Within DFT-HSE06, hexagonal InCu₃ (P6̄m2) is found to have a volume of 15.1 A^3/atom. rhombohedral HgCd₃ZnTe₅ (R3m) was studied in DFT-r2SCAN (remark: without LO-TO splitting), where its highest phonon wavenumber at q = 0 (without LO–TO splitting) equals 180 cm-1. Within DFT-r2SCAN, Ge4SSeTe2 (R3m) is found to have a theoretical density of 4.809 g/cm^3, a nearest-neighbor distance averaged over all atoms of 2.576 Å, an a of 4.948 Å, a lattice parameter c of 32.09 Å and an average of the 4 shortest interatomic distances from the Ge site of 2.788 Å. monoclinic Li₂BiSbS₄ (P2/m) was studied in DFT-PBEsol, where its volume equals 20.3 A^3/atom. Within GFN1-xTB (tight binding), SnPbSi6 (P-42m) is found to have an incompressibility of 73 GPa. Within DFT-PBEsol, CaCuAgSi2 (I-4m2) is found to have an elastic tensor component C33 of 181.6 GPa, an elastic tensor component C44 of 55.33 GPa, an orientationally averaged unscreened plasma frequency of 5.544 eV, a Drude plasma frequency for light polarized in the basal plane of 5.230 eV, an intraband plasma frequency ωp (E ∥ c) of 6.123 eV and a ρ0λ averaged over transport directions of 14.12 10⁻¹⁶ Ω m². Within PET-OMat-S (machine-learned potential), In3Al3P5As (Cm) is found to have a Voigt–Reuss–Hill shear modulus of 36.57 GPa, an isotropic Young's modulus in the Voigt–Reuss–Hill (VRH) scheme of 92.86 GPa, a VRH Poisson's ratio of 0.270, a HV (empirical estimate) of 5.522 GPa, a longitudinal sound speed in the polycrystalline material of 5.529 km s⁻¹ and a S-wave velocity of the polycrystalline material of 3.105 km s⁻¹. orthorhombic Pd₆In₃Hf₂Ga (Cmmm) was studied in DFT-r2SCAN, where its volume equals 17.3 A^3/atom. triclinic YIn₂ScO₆ (P1) was studied in DFT-HSE06, where its calculated smallest valence-to-conduction band gap at the same k-point equals 4.186 eV. Within SCAN+rVV10, orthorhombic NbVPt₈ (Cmmm) is found to have an enthalpy of formation of -0.44 eV per atom. hexagonal RbAcS₂ (P6₃/mmc) was studied in optB86b-vdW, where its electron effective mass equals 0.63 mₑ. trigonal TiCrSi₃C₅ (P3m1) was studied in SevenNet-0 (machine-learned potential), where its enthalpy of formation equals -0.13 eV per atom.